First-principles data

DFT (r2SCAN) gives MgGa2Te4 (P-42m) a formation energy from the elements of -0.6 eV per atom.